Computed values

When the (110) surface of marshite (copper monoiodide) (10.6 Å slab) is calculated with r2SCAN, the ionization energy is 4.81 eV. In experiments on CuI (F-43m), the ionisation energy is 6 eV (photoemission threshold).
We ran PBE+D3(BJ) on the (10-10) surface of wurtzite magnesium telluride (4.0 Å slab) and found that its ionization energy is 5.82 eV.
We ran PBE+D3(BJ) on a sheet of W2S3Se (space group Pmn21) (2 layers) (remark: doubtful) and found that its ionization energy is 5.53 eV.
We ran PBE on the (11-20) surface of AuYS2 (space group P3m1) (8.8 Å film) and found that its ionization energy is 4.19 eV.